First-principles data

r2SCAN+rVV10 gives an O atom (in a molecule with no bond to the surface; bonded to C; accepting 2 H bonds from O) of intact adsorbed acetone on a-SiO$_2$ with OH coverage of 4.1 nm⁻² (surface concentration Γ = 0.69 nm⁻²) (remark: one small patch, and a learned potential made the glass; the surface is metastable, as it has a lower form; at best metastable, as a reacted form is lower) an O–C bond length of 1.23 Å, a shortest H···acceptor distance among hydrogen bonds accepted from O of 1.71 Å and a vertical offset Δz from the highest non-H atom of the pre-adsorption surface of -0.4 Å.